First-principles data

trigonal CaTh2CN2 [P-3m1] | r²SCAN | ρ 8.48 g cm⁻³ | energy relative to the most stable decomposition products 38 meV/atom | crystal binding energy relative to isolated atoms 6.39 eV/atom
trigonal cesium scandium tungsten oxide (CsScW2O8) [P-3m1] | r2SCAN+rVV10 | ρ 4.81 g cm⁻³ | crystal binding energy relative to isolated atoms 6.42 eV/atom
tetragonal cobalt indium phosphide (Co2InP2) [I4/mmm] | GGA-PBEsol | ρ 6.05 g cm⁻³ | DOS(EF) 0.41 per eV per atom
hexagonal rubidium scandium selenide (RbSc4Se5) [P-6m2] | r2SCAN+rVV10 | ρ 4.82 g cm⁻³ | energy relative to the most stable decomposition products 12 meV/atom | crystal binding energy relative to isolated atoms 4.97 eV/atom | DOS(EF) 0.34 per eV per atom